At the HISS level, C13H10N4O5 (space group C2) (-3% biaxial strain in the (010) plane) (remark: doubtful) shows a hole effective mass mh* harmonically averaged over directions of 3.028 mₑ.
According to r²SCAN, Si2H8N2 (space group P21/c) (at 2 GPa) (remark: doubtful) has a hole effective mass mh* harmonically averaged over directions of 2.381 mₑ.
According to r²SCAN, indium disilicate (In2Si2O7) (space group P21/m) (on the lattice of Y2Si2O7) (remark: doubtful) has a hole effective mass mh* harmonically averaged over directions of 4.394 mₑ.
At the HISS level, C2H2Cl4 (space group P21/c) (remark: doubtful) shows a hole effective mass mh* harmonically averaged over directions of 3.991 mₑ.
At the MS2 level, carbon dioxide (CO2) (space group P42/mnm) (remark: doubtful) shows a hole effective mass mh* harmonically averaged over directions of 3.083 mₑ.
According to r²SCAN, BaMgSn2O6 (space group R3) (remark: doubtful: two programs disagree under PBEsol) has a hole effective mass mh* harmonically averaged over directions of 2.751 mₑ.
According to MS1, BaCaHf2O6 (space group Fm-3m) (on the lattice of BaSrHf2O6) (remark: doubtful) has a hole effective mass mh* harmonically averaged over directions of 1.293 mₑ.
At the LDA level, Rb2MoOCl5 (space group I4mm) (-1% biaxial strain in the (110) plane) (remark: doubtful: the gap is so narrow that the bands may be inverted) shows a hole effective mass mh* harmonically averaged over directions of 2.207 mₑ.
According to PBEsol, Al6Si5 (space group R-3c) has a hole effective mass mh* harmonically averaged over directions of 0.341 mₑ.
According to r²SCAN, Cs5AgAs2 (space group R-3m) has a hole effective mass mh* harmonically averaged over directions of 0.856 mₑ, a G_VRH of 5.78 GPa, a Young's modulus (Voigt–Reuss–Hill average) of 15.50 GPa, a second-order elastic constant C11 of 28.30 GPa and a second-order elastic constant C12 of 14.62 GPa.
At the LAK level, Tl2NbO3F (space group I4mm) shows a hole effective mass mh* harmonically averaged over directions of 1.728 mₑ.
According to r²SCAN, Rb3K2AgSb2 (space group R-3m) (remark: doubtful) has a hole effective mass mh* harmonically averaged over directions of 1.060 mₑ.
According to r²SCAN, CsSn2Br5 (space group I4/mcm) (-3% uniaxial strain along [110]) (remark: doubtful) has a hole effective mass mh* harmonically averaged over directions of 1.923 mₑ.
According to AK13, AsOF (space group P21) (+1% biaxial strain in the (010) plane) has a hole effective mass mh* harmonically averaged over directions of 2.183 mₑ.
At the PBEsol level, lanthanum zirconate (La2Zr2O7) (space group C2/m) (-1.5% biaxial strain in the (001) plane) (remark: doubtful) shows a hole effective mass mh* harmonically averaged over directions of 1.582 mₑ.
According to BLYP, Mg5ZnSe3Te3 (space group P3m1) (+1.5% biaxial strain in the (11-20) plane, other dimensions held) has a hole effective mass mh* harmonically averaged over directions of 0.371 mₑ, a strain-induced change in total energy of 3.785 meV/atom and a mean in-plane stress (negative in compression) of 1.213 GPa.
At the rVV10 level, Sr2CdO2I2 (space group C2/m) (remark: doubtful) shows a hole effective mass mh* harmonically averaged over directions of 1.150 mₑ.
According to r²SCAN+D3(BJ), VCdI4 (space group C2/m) has a hole effective mass mh* harmonically averaged over directions of 2.289 mₑ and a maximum local spin moment of 2.655 Bohr magnetons.
According to r²SCAN+D3(BJ), C10H10O4Se2 (space group P-1) has a hole effective mass mh* harmonically averaged over directions of 1.387 mₑ.
At the WC level, C4H16Cl6N2Pt (space group Immm) (remark: doubtful) shows a hole effective mass mh* harmonically averaged over directions of 4.686 mₑ.
According to rev-vdW-DF2, WMo3S6Se2 (space group Imm2) (at 1 GPa) has a hole effective mass mh* harmonically averaged over directions of 0.769 mₑ.
At the r²SCAN level, K2BaTa2O7 (space group I4/mmm) (on the lattice of K2SrTa2O7) shows a hole effective mass mh* harmonically averaged over directions of 1.598 mₑ.
At the WC level, LiAlS2 (space group R-3m) shows a hole effective mass mh* harmonically averaged over directions of 0.764 mₑ.
At the r²SCAN level, ZnN6 (space group C2) (+0.8% biaxial strain in the (010) plane) shows a hole effective mass mh* harmonically averaged over directions of 1.731 mₑ, a strain-induced change in total energy of -0.045 meV/atom and a mean in-plane stress (negative in compression) of 0.252 GPa.
According to r²SCAN, SrBi2O6 (space group P-31m) (at 7.5 GPa) has a hole effective mass mh* harmonically averaged over directions of 3.311 mₑ.
At the LAK level, TiSn3S7Se (space group R3m) (remark: doubtful) shows a hole effective mass mh* harmonically averaged over directions of 0.979 mₑ.
According to r²SCAN, Cu2ZnGeS2Te2 (space group C2) has a hole effective mass mh* harmonically averaged over directions of 0.278 mₑ.
According to vdW-DF3-opt1, CdZrN2 (space group P3m1) has a hole effective mass mh* harmonically averaged over directions of 0.415 mₑ.
According to r²SCAN, CsBiSSe (space group R3m) (+1.6% biaxial strain in the (0001) plane, other dimensions held) has a hole effective mass mh* harmonically averaged over directions of 0.949 mₑ, a strain-induced change in total energy of 4.221 meV/atom and a mean in-plane stress (negative in compression) of 1.259 GPa.
At the r²SCAN level, Ag2VPO6 (space group C2/m) (+1% biaxial strain in the (100) plane) (remark: doubtful) shows a hole effective mass mh* harmonically averaged over directions of 4.081 mₑ.
At the PBEsol level, Ba5Sb2OTe (space group P4/mmm) shows a hole effective mass mh* harmonically averaged over directions of 0.200 mₑ, a G_VRH of 19.78 GPa, a Young's modulus (Voigt–Reuss–Hill average) of 50.09 GPa, a second-order elastic constant C11 of 70.84 GPa and a second-order elastic constant C12 of 21.42 GPa.
According to PBEsol, Mg2SnZn2Te5 (space group I-4m2) has a hole effective mass mh* harmonically averaged over directions of 0.797 mₑ.